DFT results

binary-encounter-Bethe (BEB) theory on Hartree-Fock orbitals with an ωB97M-V threshold gives gaseous TiCp(NH2) (name: amido(cyclopentadienyl)titanium) (remark: not checked against measurements; Hartree-Fock's electronic state may differ from DFT's) a Maxwellian-averaged ionization rate coefficient at an electron temperature of 2 eV of 1.2e-15 m³/s, a Maxwellian-averaged ionization rate coefficient at an electron temperature of 3 eV of 6.2e-15 m³/s, a Maxwellian-averaged ionization rate coefficient at an electron temperature of 5 eV of 3.1e-14 m³/s and a Maxwellian-averaged ionization rate coefficient at an electron temperature of 10 eV of 1.3e-13 m³/s.

DFT (r2SCAN) predicts that an O atom (bonded to 1 In, 1 Ga and 1 Zn; 3.76 Å from the defect) at interstitial H (charge -1; as a hydroxyl; nearest metals Ga at 2.4 Å, Zn at 2.5 Å, In at 2.6 Å, Zn at 2.7 Å and Ga at 3.1 Å) in In-Ga-Zn oxide (amorphous, 2:1:1 metal atomic ratio) (remark: such values missed their lab check; a learned potential made the glass; metals trap two of the electrons, and in HSE06 such forms are almost never as stable as charge +1; includes a lasting rearrangement of the glass) has a nuclear quadrupole coupling constant C_Q of ¹⁷O of 4.68 MHz and an EFG asymmetry parameter η of 0.49.

r2SCAN+rVV10 + harmonic transition-state theory on rescaled rev-vdW-DF2 geometries and vibrations gives out-diffusion of chlorine at the Al-terminated (001) surface of θ-CuAl₂ (1.4 Cl/nm², most stable site at 2.15–4.3 Å depth → most stable site at depth ≤ 2.15 Å) (remark: not checked against measurements; metastable, as a structure with a displaced host atom lies lower) a decadic logarithm of the 200 °C rate coefficient in s⁻¹ of 5.6, a decadic logarithm of the 300 °C rate coefficient in s⁻¹ of 6.9 and a decadic logarithm of the 400 °C rate coefficient in s⁻¹ of 7.7.

LAK on r2SCAN geometries predicts that an In atom (with a share of the trapped electrons; neighbours O at 2.05, 2.10 and 2.23 Å; nearest metal In at 2.82 Å; 4.08 Å from the defect) at an O vacancy holding one H (charge -1; as H on metal; the missing O was bonded to 3 In and 1 Zn; nearest metals Zn at 1.7 Å, In at 2.1 Å, In at 2.4 Å, In at 2.5 Å and In at 3.5 Å) in In-Ga-Zn oxide (amorphous, 3:1:2 metal atomic ratio) (remark: such values missed their lab check, which had only other elements; a learned potential made the glass; it may ionize in a larger cell; metals trap two of the electrons, and in HSE06 such forms are almost never as stable as charge +1; the sign means little, as η is near 1) has a C_Q(¹¹⁵In) of -315 MHz and an EFG asymmetry parameter η of 0.84.

PBE0-D3(BJ) gives the gas-phase reaction Ru(EtCp)Me(CO)2 → Ru(EtCp)(CO)2 + Me (remark: not checked against measurements) a bond dissociation energy at 298 K (as an enthalpy) of 226.1 kJ mol⁻¹ and a reaction entropy at 298 K and 1 bar of 169 J/(mol K).

r2SCAN+rVV10 predicts that tBuCOOH adsorbed on bare Mo(110) (molecularly adsorbed at 0.89 per nm²) has a net charge of the adsorbed species by Bader partitioning of -1.03 e and a work function change upon adsorption of -0.81 eV.

harmonic transition-state theory on rev-vdW-DF2 gives Cl atom transfer from adsorbed SiClI to the Si-terminated NbSi₂(10-12) surface, leaving SiI* (remark: this method missed its lab check on barriers) a decadic logarithm of the forward rate coefficient in s⁻¹ at 200 °C of 8.6, a decadic logarithm of the forward rate coefficient in s⁻¹ at 300 °C of 9.3 and a decadic logarithm of the forward rate coefficient in s⁻¹ at 400 °C of 9.7.

r2SCAN + T-matrix and Boltzmann transport predicts that a hydrogen atom occupying an oxygen lattice site in ZnO (zinc oxide) (charge state +1, free-carrier scattering neglected, defect concentration 1 × 10²⁰ cm⁻³, directionally averaged) (remark: this method missed its lab check on dopants that give free carriers; the defect's scattering is probably a little low; rough, as an atom is too loosely held to be harmonic) has a relative lowering of the 300 K lattice thermal conductivity of 45 % and a defect contribution to the thermal resistivity at 300 K of 17 m K/kW.

transition-state theory on rev-vdW-DF2//r2SCAN+rVV10 predicts that the reaction H2 → H* + H* on W(110) with a (2×1) overlayer of 0.5 ML O in threefold hollow sites (1.13 nm² supercell, gas pressure 10 Pa) (remark: r2SCAN+rVV10 missed its lab check on barriers; the saddle may be that of another motion; with estimated vibrations) has an Arrhenius activation energy referenced to the adsorbed state at 250 °C of 0.11 eV, a decadic logarithm of the rate coefficient in s⁻¹ for reaction out of the adsorbed state at 250 °C of 9.4, a log10 of the backward rate constant (s⁻¹) at 250 °C of 4.7 and a log10 of the reaction probability at 250 °C of -2.4.

harmonic transition-state theory on rev-vdW-DF2 gives the reaction Al(CH3CH(CH2)CH3)2Cl* → Al(CH3CH(CH2)CH3)2* + Cl* on Al/Ni-terminated NiAl(110) (remark: this method missed its lab check on barriers; the saddle has no imaginary mode on a rigid slab) a decadic logarithm of the forward rate coefficient in s⁻¹ at 200 °C of 9.9, a decadic logarithm of the forward rate coefficient in s⁻¹ at 300 °C of 10.4, a decadic logarithm of the forward rate coefficient in s⁻¹ at 400 °C of 10.8, a log10(k_rev/s⁻¹) at 300 °C, per site at unit coverages of 11.2 and a log10 of the reactive sticking probability at 300 °C of 0.0.

B2GP-PLYP-D3(BJ)//ωB97X-D3(BJ) predicts that the gas-phase dissociative electron attachment e⁻ + MoMeF3 → MoMeF2 + F⁻ (remark: not checked against measurements) has a thermodynamic threshold (T = 0 K) of 1.73 eV.

transition-state theory on r2SCAN+rVV10 predicts that the reaction C4H9S* + H2O → BuSH + OH* at a full inhibitor layer of butanethiol (bound by BuSH + OH* → C4H9S* + H2O; 3.3 per nm²) on non-crystalline HfO₂ with 6.7 surface OH groups per square nanometer (1.19 nm² supercell, gas pressure 10 Pa) (remark: this method missed its lab check on layers' densities and losses; an upper limit; from a constrained structure, not a true saddle; one patch of a glass that a learned potential made; with estimated vibrations) has an Arrhenius activation energy referenced to the adsorbed state at 250 °C of 0.93 eV, a lg(A/s⁻¹) for the forward reaction of the adsorbed reactant, T = 250 °C of 14.9, a decadic logarithm of the rate coefficient in s⁻¹ for reaction out of the adsorbed state at 250 °C of 5.9 and a log10 of the reaction probability at 250 °C of -4.5.